{"compound": "Li4SrSb2", "space_group": "R-3m, No. 166", "system": "+4.5% shear deformation between [1-100] and [0001]", "method": "B1WC", "elastic strain energy [meV per atom]": 2.946, "shear stress component [GPa]": 0.912}